compound, system, theory, remark, "log10 of the reactive sticking probability at 300 °C, assuming no blocking by the layer"
the reaction Rh(CH2CHCH2)3* → Rh(CH2CHCH2)2* + CH2CHCH2* on Rh(111) precovered with 7.6 CO per nm², 1.57 nm² cell, harmonic transition-state theory on r²SCAN+rVV10//rev-vdW-DF2, "the same calculation in rev-vdW-DF2 missed its lab check on clean surfaces' barriers; the path may rise further; any barrier to entering the layer is left out; only an estimate, as no saddle converged; the slab's lower magnetic state isn't used; may be too fast, as any rise to the separated fragments isn't counted", 0.0